First-principles data

compound & theory & remark & log10 k_fwd (s⁻¹) at 200 °C & log10 k_fwd (s⁻¹) at 300 °C & log10 k_fwd (s⁻¹) at 400 °C & log10 of the reverse rate constant in s⁻¹ at 300 °C, per site at unit coverages \\
\hline
the reaction Mo((CH3)3CN)2* → Mo(CH3C(CH2)(CH3)N)((CH3)3CN)* + H* on Mo/N-terminated β-Mo2N(001) & harmonic transition-state theory on rev-vdW-DF2 & this method missed its lab check on barriers; the program warned about an electronic state & 5.1 & 6.4 & 7.4 & 5.3 \\